Simulation summary

compound  space group  system  theory  remark  result
Ta3NbC4  C2/m  +1% uniaxial strain along [001], other dimensions held  PBEsol  -  N(E) within ~0.2 eV of E$_{F}$ 0.334 states/eV per atom
Au-Sn compound Au$_{5}$Sn  R32, No. 155  -3% strain applied along the [1$\bar{1}$00] axis  LDA  -  N(E) within ~0.2 eV of E$_{F}$ 0.248 states/eV per atom; energy relative to the unstrained structure 5.664 meV per atom; σ (uniaxial, tension positive) -3.937 GPa
ordered PtSb$_{0.5}$As$_{0.5}$  P$\bar{6}$m2, No. 187  under biaxial strain of -1% in the (0001) plane  PBE  doubtful: the average over energy may be far from the value at the Fermi level itself, and can even change the other way  N(E) within ~0.2 eV of E$_{F}$ 0.498 states/eV per atom
cobalt magnesium germanide Co$_{4}$MgGe  P$\bar{6}$m2, No. 187  -  LDA  -  N(E) within ~0.2 eV of E$_{F}$ 1.696 states/eV per atom; DOS spin polarization near E$_{F}$ -59.49 %; maximum site-projected spin moment 1.249 Bohr magnetons
NiCu  P-6m2  -  PBE  doubtful  N(E) within ~0.2 eV of E$_{F}$ 0.893 states/eV per atom
Rh-Co compound RhCo$_{3}$  Cmmm, No. 65  -  revPBE  -  N(E) within ~0.2 eV of E$_{F}$ 1.285 states/eV per atom; DOS spin polarization near E$_{F}$ -60.99 %; maximum site-projected spin moment 1.842 Bohr magnetons
Ni-Al compound NiAl$_{2}$  Immm, No. 71  +3.6% shear deformation between [010] and [001]  PBE  -  N(E) within ~0.2 eV of E$_{F}$ 0.275 states/eV per atom; mean Fermi velocity ⟨v$_{F}$⟩ 7.555 10⁵ m/s; energy relative to the unstrained structure 5.886 meV per atom; shear stress τ 3.883 GPa
VWS₄  Cm, No. 8  -  optB88-vdW  -  N(E) within ~0.2 eV of E$_{F}$ 0.484 states/eV per atom
TaSnSe4  P-6m2  -  LDA  -  N(E) within ~0.2 eV of E$_{F}$ 0.535 states/eV per atom
W-Mo compound WMo$_{2}$  Fmmm, No. 69  -  PBEsol  -  N(E) within ~0.2 eV of E$_{F}$ 0.569 states/eV per atom; mean Fermi velocity ⟨v$_{F}$⟩ 7.372 10⁵ m/s
nickel niobium sulfide NiNbS$_{4}$  P$\bar{6}$m2, No. 187  -  LDA  -  N(E) within ~0.2 eV of E$_{F}$ 0.549 states/eV per atom
Mn2PtNi5  Cmmm  -1% uniaxial strain along [100]  PBEsol  -  N(E) within ~0.2 eV of E$_{F}$ 1.045 states/eV per atom; DOS spin polarization near E$_{F}$ 11.29 %; maximum site-projected spin moment 3.158 Bohr magnetons; energy relative to the unstrained structure 0.621 meV per atom; σ (uniaxial, tension positive) -1.649 GPa
ReCl6  R-3  -2% uniaxial strain along [0001]  rev-vdW-DF2  -  N(E) within ~0.2 eV of E$_{F}$ 0.616 states/eV per atom; DOS spin polarization near E$_{F}$ 68.27 %; maximum site-projected spin moment 0.773 Bohr magnetons; energy relative to the unstrained structure 1.451 meV per atom; σ (uniaxial, tension positive) -0.824 GPa
NbWO4  Cmmm  -2.4% uniaxial strain along [100], other dimensions held  PBE  doubtful: the average over energy may be far from the value at the Fermi level itself, and can even change the other way  N(E) within ~0.2 eV of E$_{F}$ 0.480 states/eV per atom
rock-salt cadmium(II) telluride  -  -  PBE  -  N(E) within ~0.2 eV of E$_{F}$ 0.442 states/eV per atom; mean Fermi velocity ⟨v$_{F}$⟩ 5.390 10⁵ m/s
Ga$_{3}$Sb$_{2}$As  P3m1, No. 156  -  r²SCAN  -  N(E) within ~0.2 eV of E$_{F}$ 0.016 states/eV per atom
NbCd  Pmma  +1% biaxial strain in the (001) plane  MS2  -  N(E) within ~0.2 eV of E$_{F}$ 0.768 states/eV per atom; mean Fermi velocity ⟨v$_{F}$⟩ 3.862 10⁵ m/s
Na5PF2  P4/mmm  at 12 GPa  LDA  -  N(E) within ~0.2 eV of E$_{F}$ 0.137 states/eV per atom
rock-salt TiC  Fm-3m  -  rSCAN  -  N(E) within ~0.2 eV of E$_{F}$ 0.128 states/eV per atom
Ti-Ni-Cu compound TiNiCu  I4mm, No. 107  +2% strain applied along the [110] axis  r²SCAN  -  N(E) within ~0.2 eV of E$_{F}$ 0.405 states/eV per atom; mean Fermi velocity ⟨v$_{F}$⟩ 3.998 10⁵ m/s
CuBiOTe  P4/nmm, No. 129  +3% strain applied along the [001] axis  PBE  -  N(E) within ~0.2 eV of E$_{F}$ 0.129 states/eV per atom
Au3Zn3As2  Pmm2  -  PBEsol  -  N(E) within ~0.2 eV of E$_{F}$ 0.330 states/eV per atom
Ru-Ni compound Ru$_{7}$Ni$_{3}$  Amm2, No. 38  under biaxial strain of +0.8% in the (100) plane  PBE  -  N(E) within ~0.2 eV of E$_{F}$ 1.199 states/eV per atom; energy relative to the unstrained structure 2.677 meV per atom; mean in-plane normal stress in the tension-positive convention 4.244 GPa
Nb$_{3}$CN$_{2}$  P$\bar{3}$m1, No. 164  -  PBEsol  -  N(E) within ~0.2 eV of E$_{F}$ 0.448 states/eV per atom